First-principles data

With ωB97X-D3(BJ), we obtain for the reactant complex (RC) for the ligand-exchange reaction Hf(C2H5)Cl3 + Zn(C2H5)2 → Hf(C2H5)2Cl2 + Zn(C2H5)Cl in the gas phase (singlet state) a Hf-Cl internuclear distance for the bond broken in going from reactants to products of 2.39 Å, a Mayer bond order of the reaction's scissile Hf–Cl bond of 0.95, a Zn-C internuclear distance for the bond broken in going from reactants to products of 2.03 Å, a Mayer bond order of the reaction's scissile Zn–C bond of 0.73, a d(Hf–C) for the bond formed by the reaction of 2.59 Å and a Mayer bond order of the new Hf–C bond made by the reaction of 0.30.